Computed values

Within rev-vdW-DF2, MoCp(CO)2(NO) adsorbed on Mo(110) precovered with 9.1 NH per nm² (1.75 nm² cell) is found to have a length of the longest C-O bond within the adsorbed species of 1.36 angstrom, a Mo–N bond length in the adsorbate of 2.08 angstrom and a N–O bond length in the adsorbate of 1.44 angstrom.

Within rev-vdW-DF2, Ir(C₂H₄)(acac)/Ir(111) (acac: acetylacetonate) is found to have a length of the longest C-O bond within the adsorbed species of 1.41 angstrom.